Computed values

| crystal | space group | system | functional | result |
|---|---|---|---|---|
| Ni4CaO8 | R-3m, #166 | -2.4% equibiaxial strain in (0001) | PBE | maximum atom-resolved spin moment 1.197 μB; E_strained − E_unstrained 13.36 meV/atom; average in-plane normal stress (+ tensile, − compressive) -6.992 GPa |
| InCu2Au | F-43m, #216 | lattice fixed to that of AuCu2Ti | r²SCAN+rVV10 | density of states within about 0.2 eV of the Fermi energy 0.242 states/eV per atom; avg. Fermi velocity vF 13.66 10⁵ m/s |